First-principles data

## WMo3S8 in Pmm2
HSE06 results
computed largest E_g near the Fermi energy: 1.350 eV
computed occupied-unoccupied gap: 1.350 eV

## fluorite-type SrF2(110), 10.2 Å film
r²SCAN results
computed minimum direct band gap: 6.287 eV